Simulation summary

When the Zr–O bond-breaking reaction in the etching of ZrO2 by aqueous HF2⁻ with NH4⁺, modeled by the Zr(OH)3-OZr(OH)3 cluster (pathway with the new ligand coordinating to the metal first, 3 additional explicit waters, preformed etchant complex at 1 mol/L) is calculated with ωB97M-V/C-PCM//B3LYP-D4 (remark: this method missed its lab check; the metal has fewer neighbors than in many solids, so may react far more easily than its film; the metal may hold too few waters; ωB97M-V's barriers on metals are below measured ones; forms with a further bridge, which can be much lower, were left out), the overall free-energy barrier ΔG‡ (25 °C, largest climb from the reactants or any earlier minimum) is 63.1 kJ/mol and the base-10 logarithm of the per-bond Eyring rate in s⁻¹ at 25 °C and a pre-associated etchant concentration of 1 mol L⁻¹ is 1.7. When the aqueous oxidation of the Si-H bond of SiH2(CH3)-H (a cluster model of hydrogen-rich SiC or SiCO) by peracetic acid (alternative to the lowest reaction path found, via single-step oxidation, 3 extra explicit waters, c(etchant) = 1 mol/L) is calculated with ωB97M-V/SMD//B3LYP-D4 (remark: this method missed its lab check), the overall free-energy barrier ΔG‡ (25 °C, largest climb from the reactants or any earlier minimum) is 144.9 kJ/mol. We ran ωB97M-V/SMD//B3LYP-D4 on the aqueous cleavage of the Ti-N bond of Ti(OOH)(OH)2-NHTi(OH)3 (a cluster model of titanium nitride in peroxide) by acid hydrolysis with H3O⁺ (3 further explicit waters, etchant at 1 mol/L, hydrolysis) (remark: this method missed its lab check; the metal has fewer neighbors than in many solids, so may react far more easily than its film; the metal may hold too few waters; ωB97M-V's barriers on metals are below measured ones; forms with a further bridge, which can be much lower, were left out) and found that its overall free-energy barrier ΔG‡ (25 °C, largest climb from the reactants or any earlier minimum) is 23.5 kJ/mol and its decadic logarithm of the Eyring–Polanyi rate per bond in s⁻¹ at 25 °C with etchant at 1 mol dm⁻³ is 8.7. We ran PBE0-D3(BJ)/SMD//B3LYP-D4 on Ge–O bond cleavage in GeH(SiH3)2-OH (a cluster model of SiGe) by HCl in aqueous solution (associative mechanism, 3 additional explicit waters, preformed etchant complex at 1 mol/L) (remark: this method missed its lab check) and found that its overall free-energy barrier ΔG‡ (25 °C, largest climb from the reactants or any earlier minimum) is 18.1 kJ/mol and its base-10 logarithm of the per-bond Eyring rate in s⁻¹ at 25 °C and a pre-associated etchant concentration of 1 mol L⁻¹ is 9.6. We ran ωB97M-V/C-PCM//B3LYP-D4 on aqueous-phase HF2⁻ attack cleaving the Ge–N linkage of the GeF3-NH2 cluster representing an oxidized germanium nitride surface (3 extra explicit H2O, [etchant] = 1 M, associative pathway) (remark: this method missed its lab check; another path, with a much lower barrier, may be taken instead) and found that its overall free-energy barrier ΔG‡ (25 °C, largest climb from the reactants or any earlier minimum) is 62.4 kJ/mol and its decadic logarithm of the Eyring–Polanyi rate per bond in s⁻¹ at 25 °C with etchant at 1 mol dm⁻³ is 1.9. We ran r²SCAN-D4/SMD//B3LYP-D4 on the aqueous oxidation of the Ge-Si bond of Ge(SiH3)F2-SiH3 (a cluster model of SiGe) by HO2⁻ (3 further explicit waters, etchant at 1 mol/L, a third alternative to the lowest path found, multistep oxidation) (remark: this method missed its lab check; rough, as a constrained structure stands in for a saddle; ωB97M-V's barriers for Ge and SiGe are far above those from measured etch rates) and found that its overall free-energy barrier ΔG‡ (25 °C, largest climb from the reactants or any earlier minimum) is 62.1 kJ/mol. We ran ωB97M-V/C-PCM//B3LYP-D4 on the aqueous cleavage of the Si-O bond of Si(OH)3-OH by water (helped by F⁻) (3 extra explicit H2O, [etchant] = 1 M, associative pathway) (remark: this method missed its lab check) and found that its overall free-energy barrier ΔG‡ (25 °C, largest climb from the reactants or any earlier minimum) is 81.1 kJ/mol and its decadic logarithm of the Eyring–Polanyi rate per bond in s⁻¹ at 25 °C with etchant at 1 mol dm⁻³ is -1.4. When the Si–N bond-breaking reaction between H2PO4⁻ and a cluster mimicking silicon nitride (Si(NHSiH3)(NH2)2-NHSiH3) under aqueous conditions (3 extra explicit H2O, [etchant] = 1 M, associative pathway) is calculated with LC-ωPBE-D3(BJ)/SMD//B3LYP-D4 (remark: this method missed its lab check; ωB97M-V's Si-N barriers are far below those from measured etch rates), the overall free-energy barrier ΔG‡ (25 °C, largest climb from the reactants or any earlier minimum) is 34.7 kJ/mol and the decadic logarithm of the Eyring–Polanyi rate per bond in s⁻¹ at 25 °C with etchant at 1 mol dm⁻³ is 6.7. We ran ωB97M-V/SMD//B3LYP-D4 on the aqueous oxidation of the Ge-Ge bond of GeH3-GeH3 (a cluster model of germanium) by H2O2 with NH3 (3 further explicit waters, etchant at 1 mol/L, its parts already together, one-step oxidation) (remark: this method missed its lab check; ωB97M-V's barriers for Ge and SiGe are far above those from measured etch rates) and found that its overall free-energy barrier ΔG‡ (25 °C, largest climb from the reactants or any earlier minimum) is 147.1 kJ/mol and its base-10 logarithm of the per-bond Eyring rate in s⁻¹ at 25 °C and a pre-associated etchant concentration of 1 mol L⁻¹ is -13.0. When the breaking of the silicon–silicon bond in SiH2F-SiH3 (a molecular model of silicon) by the F⁻ anion with the NH4⁺ cation in water (explicit solvation by 3 extra waters, 1 molar etchant in preassociated form, associative channel, distinct from the lowest channel identified) is calculated with r²SCAN-D4/SMD//B3LYP-D4 (remark: this method missed its lab check; rough, as a constrained structure stands in for a saddle), the overall free-energy barrier ΔG‡ (25 °C, largest climb from the reactants or any earlier minimum) is 64.3 kJ/mol. When the reaction of H3O⁺(aq) with the Sc2O3 model cluster ScF2(H2O)-OSc(OH)2(H2O) that hydrolyzes the Sc–O bond (explicit solvation by 3 extra waters, 1 molar etchant, hydrolytic mechanism) is calculated with PBE0-D3(BJ)/SMD//B3LYP-D4 (remark: this method missed its lab check; the metal has fewer neighbors than in many solids, so may react far more easily than its film; the metal may hold too few waters; ωB97M-V's barriers on metals are below measured ones; forms with a further bridge, which can be much lower, were left out), the overall free-energy barrier ΔG‡ (25 °C, largest climb from the reactants or any earlier minimum) is 41.8 kJ/mol and the decadic logarithm of the Eyring–Polanyi rate per bond in s⁻¹ at 25 °C with etchant at 1 mol dm⁻³ is 5.5. When the aqueous oxidation of the Si-B bond of SiH2(OH)-BH3⁻ (a cluster model of boron-doped silicon) by H2O2 (microsolvated by 3 additional H2O, etchant at 1 M, multistep oxidative route, not the lowest identified) is calculated with r²SCAN-D4/SMD//B3LYP-D4 (remark: this method missed its lab check), the overall free-energy barrier ΔG‡ (25 °C, largest climb from the reactants or any earlier minimum) is 114.4 kJ/mol. When the Si–N bond-breaking reaction between HF2⁻ and a cluster mimicking silicon nitride (Si(NH2)3-NH2) under aqueous conditions (no further explicit waters, etchant at 1 mol/L, associative path) is calculated with DLPNO-CCSD(T)/CBS//B3LYP-D4 plus ωB97M-V/SMD solvation (remark: this method missed its lab check; with so few waters the barrier may be far off; ωB97M-V's Si-N barriers are far below those from measured etch rates), the overall free-energy barrier ΔG‡ (25 °C, largest climb from the reactants or any earlier minimum) is 72.9 kJ/mol and the decadic logarithm of the Eyring–Polanyi rate per bond in s⁻¹ at 25 °C with etchant at 1 mol dm⁻³ is 0.0. We ran LC-ωPBE-D3(BJ)/SMD//B3LYP-D4 on neutral Si–O bond hydrolysis in Si(OH)3–OSi(OH)3 (SiO2 cluster model) in water (associative route in pure H₂O, 6 explicit waters in addition to the reactants) (remark: this method missed its lab check) and found that its overall free-energy barrier ΔG‡ (25 °C, largest climb from the reactants or any earlier minimum) is 75.0 kJ/mol and its log10 of the Eyring rate constant per bond (s⁻¹) in pure water at 25 °C is -0.3. We ran r²SCAN-D4/SMD//B3LYP-D4 on the aqueous cleavage of the Si-Cl bond of Si(OSiH3)3-Cl (a cluster model of SiO2 with leftover Cl) by F⁻ (3 extra explicit H2O, [etchant] = 1 M, associative pathway) (remark: this method missed its lab check) and found that its overall free-energy barrier ΔG‡ (25 °C, largest climb from the reactants or any earlier minimum) is 35.7 kJ/mol and its decadic logarithm of the Eyring–Polanyi rate per bond in s⁻¹ at 25 °C with etchant at 1 mol dm⁻³ is 6.5. When neutral Si–Ge bond hydrolysis in Si(GeH3)(OH)2–GeH3 (SiGe cluster model) in water (competing direct path, no adduct formed, not the lowest path found, 6 extra explicit waters, pure water) is calculated with LC-ωPBE-D3(BJ)/SMD//B3LYP-D4 (remark: this method missed its lab check; ωB97M-V's barriers for Ge and SiGe are far above those from measured etch rates), the overall free-energy barrier ΔG‡ (25 °C, largest climb from the reactants or any earlier minimum) is 85.9 kJ/mol. When the oxidation of the Si–Si bond in the silicon cluster model Si(SiH3)(OH)2-SiH3 by HO2⁻ in aqueous solution (stepwise oxidation mechanism, +1 explicit H2O, 1 M etchant) is calculated with r²SCAN-D4/SMD//B3LYP-D4 (remark: this method missed its lab check; rough, as its top isn't a saddle; with so few waters the barrier may be far off), the overall free-energy barrier ΔG‡ (25 °C, largest climb from the reactants or any earlier minimum) is 27.3 kJ/mol and the decadic logarithm of the Eyring–Polanyi rate per bond in s⁻¹ at 25 °C with etchant at 1 mol dm⁻³ is 8.0. When F⁻-induced Ge-Ge bond breaking in GeH2(GeH3)-GeH3 (a germanium cluster model) in water (reactants plus 6 explicit H2O, etchant conc. 1 M, direct non-adduct route) is calculated with PBE0-D3(BJ)/SMD//B3LYP-D4 (remark: this method missed its lab check; ωB97M-V's barriers for Ge and SiGe are far above those from measured etch rates), the overall free-energy barrier ΔG‡ (25 °C, largest climb from the reactants or any earlier minimum) is 149.3 kJ/mol and the decadic logarithm of the Eyring–Polanyi rate per bond in s⁻¹ at 25 °C with etchant at 1 mol dm⁻³ is -13.4. We ran PBE0-D3(BJ)/SMD//B3LYP-D4 on the H2O2-induced oxidation in water of the In–P linkage in an In(OH)2(H2O)–PH2 cluster representing InP (stepwise oxidation mechanism, 2 additional explicit waters, etchant concentration 1 mol/L) (remark: this method missed its lab check; B3LYP-D4 and ωB97M-V disagree, so the saddle may be misplaced; the metal has fewer neighbors than in many solids, so may react far more easily than its film; the metal may hold too few waters; ωB97M-V's barriers on metals are below measured ones) and found that its overall free-energy barrier ΔG‡ (25 °C, largest climb from the reactants or any earlier minimum) is 102.5 kJ/mol and its decadic logarithm of the Eyring–Polanyi rate per bond in s⁻¹ at 25 °C with etchant at 1 mol dm⁻³ is -5.2. When the reaction of H3O⁺(aq) with the SiO2 model cluster Si(OSiH3)F2-OSiH3 that hydrolyzes the Si–O bond (6 extra explicit H2O, [etchant] = 1 M, associative pathway) is calculated with LC-ωPBE-D3(BJ)/SMD//B3LYP-D4 (remark: this method missed its lab check; probably too high, as the hydronium must stay beside the bond), the overall free-energy barrier ΔG‡ (25 °C, largest climb from the reactants or any earlier minimum) is 62.7 kJ/mol and the decadic logarithm of the Eyring–Polanyi rate per bond in s⁻¹ at 25 °C with etchant at 1 mol dm⁻³ is 1.8. We ran ωB97M-V/SMD//B3LYP-D4 on the aqueous-phase reaction of HF2⁻ with Ge(GeH3)(OH)2-GeH3 (Ge cluster model) that breaks the Ge-Ge bond (4 extra explicit H2O, [etchant] = 1 M, associative pathway) (remark: this method missed its lab check; ωB97M-V's barriers for Ge and SiGe are far above those from measured etch rates) and found that its overall free-energy barrier ΔG‡ (25 °C, largest climb from the reactants or any earlier minimum) is 118.1 kJ/mol, its decadic logarithm of the Eyring–Polanyi rate per bond in s⁻¹ at 25 °C with etchant at 1 mol dm⁻³ is -7.9 and its log_10 of the per-bond second-order Eyring rate constant (M⁻¹ s⁻¹) at 25 °C in the dilute limit is -7.9. We ran PBE0-D3(BJ)/SMD//B3LYP-D4 on the aqueous cleavage of the Si-O bond of Si(CH3)(OH)2-OSiH3 (a cluster model of a low-k organosilicate) by acetic acid (3 extra explicit H2O, [etchant] = 1 M, associative pathway) (remark: this method missed its lab check) and found that its overall free-energy barrier ΔG‡ (25 °C, largest climb from the reactants or any earlier minimum) is 85.1 kJ/mol and its decadic logarithm of the Eyring–Polanyi rate per bond in s⁻¹ at 25 °C with etchant at 1 mol dm⁻³ is -2.1. We ran DLPNO-CCSD(T)/CBS//B3LYP-D4 plus ωB97M-V/SMD solvation on the Si–N bond-breaking reaction between HF2⁻ and a cluster mimicking silicon nitride (Si(NH2)2(OH)-NHSiH3) under aqueous conditions (1 further explicit water, etchant at 1 mol/L, associative path) (remark: this method missed its lab check; probably overstates the barrier, as another protonated group would leave first; with so few waters the barrier may be far off; ωB97M-V's Si-N barriers are far below those from measured etch rates) and found that its overall free-energy barrier ΔG‡ (25 °C, largest climb from the reactants or any earlier minimum) is 72.1 kJ/mol and its decadic logarithm of the Eyring–Polanyi rate per bond in s⁻¹ at 25 °C with etchant at 1 mol dm⁻³ is 0.2. We ran PBE0-D3(BJ)/SMD//B3LYP-D4 on Ga–O bond cleavage in GaF2(H2O)-OGa(OH)2(H2O) (a cluster model of Ga2O3) by HF in aqueous solution (3 additional explicit water molecules, 1 M etchant, pathway in which the metal first binds the incoming group) (remark: this method missed its lab check; the metal has fewer neighbors than in many solids, so may react far more easily than its film; the metal may hold too few waters; ωB97M-V's barriers on metals are below measured ones; forms with a further bridge, which can be much lower, were left out) and found that its overall free-energy barrier ΔG‡ (25 °C, largest climb from the reactants or any earlier minimum) is 28.4 kJ/mol and its decadic logarithm of the Eyring–Polanyi rate per bond in s⁻¹ at 25 °C with etchant at 1 mol dm⁻³ is 7.8.